Calculated properties

With PET-MAD-S 1.6 (machine-learned potential), we obtain for Na₅H₄F in #166 ((0001) in-plane biaxial strain of +0.5%) a volume of 13 Å³ per atom.